Simulation summary

At the DD-RSH-CAM level, Cr on Si's site in 3C-SiC (F-43m) shows a distance between Cr and its nearest neighbor C in the 0 charge state of 1.95 Å, an off-centre displacement of the Cr atom at charge 0 of 0.00 Å, a distance between Cr and its nearest neighbor C in the -1 charge state of 2.01 Å and an off-centre displacement of the Cr atom at charge -1 of 0.03 Å.